Calculated properties

bare C54-TiSi2(001), O atom (bonded to C and Si, and to Ti of the surface) of intact adsorbed SiMe3(OMe), coverage 0.64 per nm² by RPBE ΔSCF on r2SCAN+rVV10 geometries (remark: not checked against measurements; the thin slab distorts; the surface is metastable, as it has a lower form; at best metastable, as a reacted form is lower; a bond of the surface opens) → core-level O 1s binding-energy shift (relative to O bonded to C and Si in gaseous SiMe3(OMe), after adding the adsorbate-free surface's work function) -0.30 eV
the aqueous cleavage of the Ga-N bond of GaF2(H2O)-NHGa(OH)2(H2O) (a cluster model of GaN) by H3PO4, 3 further explicit waters, etchant at 1 mol/L, a path on which the metal first binds the new group by LC-ωPBE-D3(BJ)/SMD//B3LYP-D4 (remark: this method missed its lab check; the change with temperature is unreliable; the metal has fewer neighbors than in many solids, so may react far more easily than its film; the metal may hold too few waters; ωB97M-V's barriers on metals are below measured ones; forms with a further bridge, which can be much lower, were left out) → log10 of the Eyring rate per bond in s⁻¹ (80 °C, 1 mol/L of etchant) 2.5, log10 of the Eyring rate per bond in s⁻¹ (160 °C, 1 mol/L of etchant) 4.4
Si₂Cl₆* → SiCl₂SiCl₃* + Cl* on the Si-terminated TaSi₂(10-12) surface with 2.6 N(CH₃)₂/nm² preadsorbed, 1.53 nm² surface supercell by harmonic transition-state theory on RPBE//rev-vdW-DF2 (remark: may be too fast, as any rise to the separated fragments isn't counted; the reactant is unbound in this method, so this means little) → log10 of the forward rate constant in s⁻¹ (200 °C) -1.0, log10 of the forward rate constant in s⁻¹ (300 °C) 1.5, log10 of the forward rate constant in s⁻¹ (400 °C) 3.2
clean Cu(111) surface, Cl atom (bonded to Al; Cl-Al 2.08 Å) of intact adsorbed Al2Cl6, adsorbed at an areal density of 1.14/nm² by r2SCAN on r2SCAN+rVV10 geometries (remark: partly dissociated, with a bond stretched by over 18%; at best metastable, as a reacted form is lower; the hole is probably overscreened in this small cell; a charge-transfer final state, so the main line may lie higher) → Bader charge of Cl (with the core hole, counting its charge) -0.02 e, adsorbate's gain of Bader electrons with the core hole (which overstates the charge transfer) 0.60
aqueous conversion of CH₃C(O)OOH + Si(OH)₃(Si(GeH₃)(SiH₃)₂) into CH₃COOH + Si(OH)₃(OSi(GeH₃)(SiH₃)₂), 1 M undissociated species in pure water, implicit solvent only by PBE0-D3(BJ)/SMD//B3LYP-D4 (remark: checked against only a few measurements) → Gibbs energy of reaction at 25 °C -488.5 kJ/mol
α-Al₂O₃ (0001) (hydroxylated, bridging OH: 15.3 nm⁻²), O atom (in C4H10AlO4; bonded to C and O; accepting an H bond from O) of the adsorbed product of the step O-AlMe(OiPr)* + O3 → O-Al(OiPr)(OOOMe)* (earlier: AlMe2(OiPr) monomer binds at O-H and loses Me as CH4), adsorbed at an areal density of 0.73/nm² by HSE06 ΔSCF on r2SCAN+rVV10 geometries (remark: not checked against measurements; the product may have lower forms; less sure, as electrons probably drifted into a level that the hole pulls down) → core-level O 1s binding-energy shift (relative to O bonded to O in gaseous O3) -3.98 eV
wurtzite GaN (space group P63mc), O on N's site next to S on N's site, net spin 1 μB at charge +1 and 0 μB at charge 0 by DD-r2SCAN (remark: one charge is never the lowest (negative U); the pair isn't bound at some charges; one vibration describes it poorly; such values missed their lab check) → Huang Rhys factor (charge +1, from the geometry of charge 0) 45, effective phonon energy (charge +1, along the +1/0 configuration coordinate) 27 meV, effective phonon energy (charge 0, along the +1/0 configuration coordinate) 28 meV, emission width at 0 K (hole capture at charge 0) 0.45 eV
fragmentation of surface-bound Ni(CH₃C(O)CHC(CH₂)O) into adsorbed atomic nickel and adsorbed CH₃C(O)CHC(CH₂)O on the aluminum-terminated NiAl(100) facet by harmonic transition-state theory on rev-vdW-DF2 (remark: this method missed its lab check on barriers) → log10 of the forward rate constant in s⁻¹ (200 °C) 2.5, log10 of the forward rate constant in s⁻¹ (300 °C) 4.3, log10 of the forward rate constant in s⁻¹ (400 °C) 5.6, log10 of the backward rate constant in s⁻¹ (300 °C, per site at unit coverages) 1.2
ZnInGaO4 (space group R3m), Fe on In's site, ordered model, charge +1, 4 unpaired electrons by HSE (remark: its small supercell probably lowers the symmetry) → distance from Fe to O (the nearest O) 1.93 Å, stretching force constant between Fe and O (the nearest O) 4.1 eV/Å², distance from Fe to O (the 2nd to 3rd nearest O) 1.94 Å, stretching force constant between Fe and O (the 2nd to 3rd nearest O) 3.7 eV/Å², distance from Fe to O (the 4th nearest O) 1.96 Å, stretching force constant between Fe and O (the 4th nearest O) 3.1 eV/Å²
the third transition state in the aqueous cleavage of the Si-Si bond of SiH(SiH3)(OH)-SiH3 (a cluster model of silicon) by NH2O⁻, 3 further explicit waters, etchant at 1 mol/L, associative path; at this point: H transfer by B3LYP-D4/C-PCM → Si-Si distance (bond to the leaving group) 4.079 Å, magnitude of the imaginary frequency 987 cm-1
AlOF (amorphous), ligand transfer F* + Zn(C2H5)2 → C2H5* + ZnF(C2H5), which hands C2H5 to a top Al atom (originally bonded to 4 F and 2 O), surface unit cell of 1.39 nm² by r2SCAN+rVV10 (remark: not checked against measurements; one site of one small amorphous model; the ligand ends on another atom; the starting site has a lower form) → reaction energy (from the separated reactants to the separated products) 1.21 eV, desorption energy of the gaseous product 1.34 eV
hafnon (HfSiO₄), copper dopant on a hafnium site (Cu_{Hf}), charge -2, spin 1/2, about C2v symmetry, nucleus: O with 1 Si at 1.61 Å, 1 Cu at 2.11 Å and 1 Hf at 2.17 Å, 2.11 Å from the atom with the most spin, mean of 2 alike by HSE → principal ¹⁷O hyperfine value (smallest in size) -27.9 MHz, principal ¹⁷O hyperfine value (middle in size) -27.9 MHz, principal ¹⁷O hyperfine value (largest in size) -43.8 MHz, core-polarization part of the isotropic ¹⁷O hyperfine coupling 3.33 MHz
amorphous oxide with a metal composition of In:Ga:Zn = 1:4:1, In atom (neighbours O at 2.09, 2.15, 2.16 and 2.25 Å; H at 1.83 Å; nearest metal Ga at 3.21 Å; 1.83 Å from the defect) at interstitial H (charge -1; as H on metal; nearest metals In at 1.8 Å, In at 3.0 Å, Ga at 3.1 Å, Ga at 3.2 Å and Ga at 3.2 Å) by r²SCAN (remark: such values missed their lab check, which had only other elements; a learned potential made the glass; usually not the lowest form at this charge; includes a lasting rearrangement of the glass) → quadrupole coupling C_Q of ¹¹⁵In 141 MHz, field-gradient asymmetry η 0.56
gas-phase dissociative electron attachment e⁻ + Ru(CO)(tBu-dad) → Ru(tBu-dad)⁻ + CO, tBu-dad: 1,4-di-tert-butyl-1,4-diazabutadiene by ωB97M-V//ωB97X-D3(BJ) (remark: not checked against measurements; far from the other functionals; a ground state's spin is unsure) → thermochemical threshold energy at 0 K 1.51 eV
interstitial H atom in the vicinity of the a-La₂O₃/a-HfO₂ interface, 3.8 Å from interface 1 in a-HfO₂, bonded to 1 O for q = +1 and to 2 Hf + 2 La for q = -1 by HSE (remark: one site in one model; a metastable level; its depth differs with its charge; this method missed its lab check) → transition level above valence band of amorphous La2O3 (0/-1) 1.06 eV, transition level below conduction band of amorphous La2O3 (0/-1) 3.66 eV, transition level above valence band of amorphous HfO2 (0/-1) 1.74 eV, transition level below conduction band of amorphous HfO2 (0/-1) 3.81 eV
amorphous In-Ga-Zn oxide (In:Ga:Zn = 1:3:6), O atom (bonded to 2 Ga and 1 Zn; 3.20 Å from the defect) at an O vacancy (charge 0; the missing O was bonded to 4 Zn; nearest metals Zn at 1.6 Å, Zn at 1.8 Å, Zn at 1.8 Å, Zn at 2.9 Å and Zn at 3.1 Å) by HSE06 on r2SCAN geometries (remark: such values missed their lab check; a learned potential made the glass) → quadrupole coupling C_Q of ¹⁷O 6.12 MHz
bare monoclinic HfO2(001), Cl atom (in AlCl2; bonded to Al, and to Hf of the surface) of reacted AlCl3 (split into AlCl2 (on Hf and O) and Cl (on Hf)), coverage 0.95 per nm² by HSE06 ΔSCF on r2SCAN+rVV10 geometries (remark: not checked against measurements; the surface is metastable, as it has a lower form; other products may be lower) → core-level Cl 2p3/2 binding-energy shift (relative to Cl bonded to Al in gaseous AlCl3) -2.04 eV
O/TiN(111) (1 ML in bulk-continuation N sites, 1/3 of the O present as OH), C atom (in C11H24HfN3, which has no bond to the surface; bonded to 3 H and N; one of 6 alike) of reacted HfCp(NMe2)3 (turned into C11H24HfN3 (with H from the slab, with no bond to the surface)), adsorbed at an areal density of 0.62/nm² by r2SCAN ΔSCF on r2SCAN+rVV10 geometries (remark: not checked against measurements; an idealized termination; other products may be lower) → initial-state part of the C 1s shift (relative to C bonded to 3 H and N in gaseous HfCp(NMe2)3, after adding the adsorbate-free surface's work function) 1.41 eV
In-Ga-O in the amorphous phase (In:Ga at. ratio 1:5), O atom (of those within 4 Å) whose 1s level changes most at an O vacancy holding two H (charge 0) by HSE06 on r2SCAN geometries (remark: such values missed their lab check; a learned potential made the glass; some sites include a lasting rearrangement of the glass) → size of the quadrupole coupling C_Q of ¹⁷O (mean over 8 sites) 3.99 MHz, size of the quadrupole coupling C_Q of ¹⁷O (lowest of 8 sites) 1.81 MHz, size of the quadrupole coupling C_Q of ¹⁷O (highest of 8 sites) 5.68 MHz, scatter (1σ) of the size of the quadrupole coupling C_Q of ¹⁷O (over 8 sites) 1.57 MHz
gaseous SnBr3I, name: tribromoiodotin by G0W0@ωB97X-D3(BJ)//ωB97X-D3(BJ) → binding energy of occupied level 1 (counted from the highest, with levels of like energy grouped) 10.5 eV
OH/H-terminated Ge(100)-(2×1) (one of each per dimer, all OH on the same side of the dimer row), band of the C-C stretch of CH3 bonded to C (mixed with the N-C stretch of CH3 bonded to N; the highest in wavenumber of 3 such; one mode per cell) at the reacting site after the step O-H* + Hf(NEtMe)4 → O-Hf(NEtMe)3* + HNEtMe, 1.3 nm² supercell by GGA-PBEsol (remark: the product may have lower forms) → mean length of the stretching bonds 1.514 Å
a free-standing (111) film of 6 cation layers cut from polar orthorhombic (Pca21) ZrO2, polar axis c, with 1 × (OH⁻ added on the positive face and H⁺ added on the negative face), doped with 2 Gd for Zr and 1 O vacancy per 46 Å² cell, dopants in the outermost cation layer at the polarization's positive face by r2SCAN+rVV10 (remark: not checked against measurements; includes a lasting rearrangement of the host; sensitive to the arrangement of H) → change on doping in the vacuum-level step (polarization's positive face minus polarization's negative face) -0.79 eV
amorphous In-Ga-Zn oxide (In:Ga:Zn = 1:2:1), O atom (neighbours Ga at 1.75 Å (which has 3 O), Zn at 1.98 Å (4 O), In at 2.25 Å (6 O); 3.41 Å from the defect) at an O vacancy (charge +2; the missing O was bonded to 2 In and 1 Ga; nearest metals Ga at 2.4 Å, In at 2.4 Å, In at 2.4 Å, Zn at 3.0 Å and In at 3.6 Å) by LAK with a full core hole on r2SCAN geometries (remark: such values missed their lab check; a learned potential made the glass) → shift of the onset of the O K-edge absorption (relative to the same atom without the defect) -1.91 eV, shift of the centroid of the O K-edge absorption (relative to the same atom without the defect) 0.06 eV
NH₂/NH-terminated β-Si₃N₄(0001) (6.0 and 6.0 nm⁻², respectively), reaction N-GaEt2* + N2H4 → N-GaEt(NHNH2)* + C2H6 (co-reactant's ligand exchange; following N-H* + GaEt3 → N-GaEt2* + C2H6; the grafted Ga is bonded to one N and one NH2 of the surface), 1.50 nm² surface cell by HSE06-D3(BJ)//r2SCAN+rVV10 with a CCSD(T) cluster correction (remark: r2SCAN+rVV10 missed its lab check on barriers) → activation barrier (from the adsorbed state) 1.92 eV, transition-state energy (relative to the separated reactants) 1.37 eV, reverse barrier (from an intermediate) 2.31 eV
SiO₂(101) (α-cristobalite, 4.9 single silanols/nm²), band of the Hf-Cl stretch of Cl bonded to Hf (mixed with the skeletal bend at Ge bonded to four O; the lower in wavenumber of 2 such; one mode per cell) at the reacting site after the step Ge-O-H* + HfCl4 → Ge-O-HfCl3* + HCl (earlier: GeCl4 binds at O-H and loses Cl as HCl, then H2O replaces the grafted group's Cl with OH, releasing HCl (three times)), 1.6 nm² supercell by GGA-PBEsol (remark: not checked against measurements; the product may have lower forms; less sure, as it couples to atoms that were held) → infrared intensity (per cell, field normal to the surface) 9.9 km/mol
Si(001)-(2×1), bare except at the reaction site, reaction SbH2* → SbH* + H* (decomposition of an adsorbed fragment; the group's H moves to a surface Si atom that is three or more bonds from its site, and its Sb atom bonds to a surface Si atom that is bonded to its site) at the two atoms of one dimer (Si-SbH2 and Si-H), surface cell area 2.36 nm² by RPBE//r2SCAN+rVV10 (remark: r2SCAN+rVV10 missed its lab check on barriers; a bare dimer is flat rather than buckled in some state; a spin crossing wasn't calculated; its electronic state is in doubt; the forward barrier counts from a state in which a bond has already changed) → activation barrier (from an intermediate) 0.69 eV, reverse barrier (from an intermediate) 0.69 eV
Rh (space group Fm-3m, cubic), kink in the [1-10]-oriented step on the (110) surface, vicinal model: unreconstructed (10 11 -2), interkink distance = 10.7 Å, terrace width = 9.9 Å, Rh site average for coordination 11 within 3.20 Å by GGA-PBEsol → outward displacement from the bulk site (normal to the vicinal surface) 0.03 Å, mean change in its bond lengths from the bulk -0.4 %, centre of its occupied d states (relative to the Fermi level) -3.00 eV
Ti₂AlC (space group P6₃/mmc, hexagonal), diffusion of interstitial palladium by r²SCAN → Bader charge of Pd (in the lowest state) -2.95 e, magnetic moment of Pd (in the lowest state) 0 μB, relaxation volume (in the lowest state) 13.1 Å³, shortest Pd-Al distance (in the lowest state) 2.29 Å, shortest Pd-Ti distance (in the lowest state) 2.87 Å
tetragonal GeO₂, cobalt dopant on a germanium site (Co_{Ge}), net spin moment: 1 μB for charge 0, 0 μB for charge -1 by HSE06 + one-dimensional multiphonon theory (remark: other routes probably dominate; depends on where the coupling is taken; such values missed their lab check badly, and real capture can be far faster) → direct multiphonon capture cross-section at 300 K (hole capture at charge -1) 6.9e-15 cm², direct multiphonon capture cross-section at 150 K (hole capture at charge -1) 1.2e-14 cm², direct multiphonon capture cross-section at 450 K (hole capture at charge -1) 5.4e-15 cm², direct multiphonon capture coefficient at 300 K (hole capture at charge -1) 7.1e-08 cm³/s, activation energy of the capture cross-section near 300 K (hole capture at charge -1) -0.02 eV
monoclinic ZrO₂, carbon–nitrogen complex (C_{O}–N_{O}), charge +1, at a 3-fold site of O, C1 symmetry, atom: the defect's N, with 1 C and 3 Zr as neighbours by r²SCAN → on-site force constant (stiffest axis, with all other atoms held) 53.8 eV/Å², on-site force constant (middle axis, with all other atoms held) 14.9 eV/Å², on-site force constant (softest axis, with all other atoms held) 7.43 eV/Å²
bixbyite In2O3 (space group Ia-3), Mn on In's site, C2-symmetric In site, charge +2, 2 unpaired electrons, no free-carrier scattering by HSE06 (partly with r2SCAN force constants) + T-matrix and Boltzmann transport (remark: the same calculation in r2SCAN missed its lab check on dopants that give free carriers; the defect's scattering is probably a little low; leaves out scattering by the defect's spin or reorientation) → threshold defect concentration (lowering the lattice thermal conductivity at 300 K by 10%) 3.9e+19 cm⁻³, threshold defect concentration (lowering the lattice thermal conductivity at 300 K by 50%) 8e+20 cm⁻³
cubic BAs (space group F-43m, cubic), carbon–carbon complex (C_{As}–C_{As}), charge 0, Cs symmetry, local vibrational mode: the highest of 12 found about its light atoms, mainly a stretch of B-C by HSE06 at r2SCAN's lattice (remark: the structure may be metastable in r2SCAN; further local modes may be missing) → harmonic wavenumber (64-site cell, one k-point) 950 cm-1